Calculations on splitting of chemisorbed CH3NH into adsorbed CH3N and a hydrogen adatom on Al-terminated Al3Ta(110) with RPBE//rev-vdW-DF2 yield an activation barrier from the adsorbed reactant of 1.44 eV.

With transition-state theory on HSE06-D3(BJ)//r²SCAN+rVV10, we obtain for the reaction Si-H* + SiH3Cl → Si-Cl* + SiH4 on Si(100)-(2×1), with one H on each dimer atom (1.18 nm² cell, gas at 10 Pa) (remark: r2SCAN+rVV10 missed its lab check on sticking probabilities) a Arrhenius activation energy of the reaction from the adsorbed state (250 °C) of 1.70 eV, a log10 of the rate constant of the reaction from the adsorbed state in s⁻¹ (250 °C) of -3.5, a log10 of the reverse rate constant in s⁻¹ (250 °C) of -4.1 and a log10 of the reaction probability per collision (250 °C) of -16.2.